First-principles data

Crystal, Symmetry, Theory, Result
ZnGa4As4S, R3m, HLE17, calculated energy band gap 0.75 eV
Y-Zn-Sn compound YZnSn₂, No. 129, DFT (r2SCAN), atomic volume 23.2 Å^3/atom